First-principles data

* O-vacancy defect near the interface of an amorphous HfO2 film on amorphous In3GaZn2O8, at a depth of 6.4 Å in amorphous In3GaZn2O8 from interface 1: HISS (remark: one site in one model; one charge is only metastable; a lower structure may be missing; the same calculation in HSE06 missed its lab check) transition level above valence band of amorphous In3GaZn2O8 (+2/+1) 4.61 eV
* Al replacing In, plus added H, near the interface of an amorphous Al2O3 layer on amorphous In3GaZn2O8, at a depth of 2.3 Å in amorphous In3GaZn2O8 from interface 1: HISS (remark: one site in one model; one charge is only metastable; the glass itself may hold the carrier; the same calculation in HSE06 missed its lab check) transition level above valence band of amorphous In3GaZn2O8 (+1/-1) 3.86 eV